DFT results

With PBEsol ΔSCF on r2SCAN+rVV10 geometries, we obtain for a C atom (in C5HF6O2; bonded to O and 2 C; one of 2 alike) of reacted hexafluoroacetylacetone (enol) (split into C5HF6O2 (on Hf) and H (on O)) on hydroxylated monoclinic HfO2(001), with 7.6 bridging OH per nm² (coverage 0.95 per nm²) (remark: not checked against measurements; other products may be lower; less sure, as electrons probably drifted into a level that the hole pulls down) a core-level C 1s binding-energy shift (relative to C bonded to O and 2 C in gaseous Hhfac, a mean over 2 such atoms) of -1.89 eV.